Ru(Me-amd)2(CO)2 adsorbed on Ru(0001) precovered with 5.0 O per nm², 1.59 nm² cell, Me-amd: N,N'-dimethylacetamidinate
functional: rev-vdW-DF2
remark: this method missed its lab check on clean surfaces
adsorption energy (negative if bound): -3.83 eV
change in adsorption energy from the clean surface (positive if weaker): 0.89 eV

Rh(EtCp)(chd) adsorbed on Rh(100), chd: 1,3-cyclohexadiene
functional: RPBE//rev-vdW-DF2
remark: the same calculation in rev-vdW-DF2 missed its lab check
adsorption energy (negative if bound): 0.20 eV
formation energy (against Rh(s), CH4(g) and H2(g)): 15.65 eV

SF6 on unpassivated In0.5Ga0.5As(110), intact molecule, surface coverage 0.69 nm^-2
functional: HSE06-D3//r2SCAN+rVV10
remark: the same calculation in r2SCAN+rVV10 missed its lab check; the alloy is an ordered stand-in; at best metastable, as a reacted form is lower in r2SCAN+rVV10
adsorption energy (negative if bound): -0.29 eV

MoH2Cp2 adsorbed on Si-terminated tetragonal MoSi2(112) precovered with 3.0 (Cp) per nm², surface cell area 1.65 nm²
functional: r2SCAN+rVV10//rev-vdW-DF2
remark: the same calculation in rev-vdW-DF2 missed its lab check on clean surfaces; the search may have missed a lower arrangement of the layer
adsorption energy (negative if bound): -1.09 eV

SiH(NMe2)3 adsorbed on bare monoclinic HfO2(001), intact molecule, surface coverage 0.95 nm^-2
functional: rev-vdW-DF2//r2SCAN+rVV10
remark: not checked against measurements; the surface is metastable, as it has a lower form; at best metastable, as a reacted form is lower in r2SCAN+rVV10; a bond of the surface opens
adsorption energy (negative if bound): -2.04 eV

Al(hfac)(CH3)2 adsorbed on Al/Cu-terminated θ-CuAl2(101), hfac: hexafluoroacetylacetonate
functional: r2SCAN+rVV10//rev-vdW-DF2
remark: the same calculation in rev-vdW-DF2 missed its lab check; some starts fell apart, so it may be short-lived
adsorption energy (negative if bound): -2.02 eV
formation energy (against Al(s), CH4(g), H2O(g), HF(g) and H2(g)): 7.94 eV

Ni(acac)2 adsorbed on Ni/Si-terminated NiSi(111) precovered with 3.9 CH3 per nm², 1.54 nm² cell, acac: acetylacetonate
functional: r2SCAN+rVV10//rev-vdW-DF2
remark: the same calculation in rev-vdW-DF2 missed its lab check on clean surfaces
adsorption energy (negative if bound): -1.71 eV
change in adsorption energy from the clean surface (positive if weaker): 1.15 eV

Al(N(CH3)2)3 adsorbed on Al-terminated Ni2Al3(10-11)
functional: rev-vdW-DF2
remark: this method missed its lab check
adsorption energy (negative if bound): -3.16 eV
formation energy (against Al(s), CH4(g), NH3(g) and H2(g)): 1.81 eV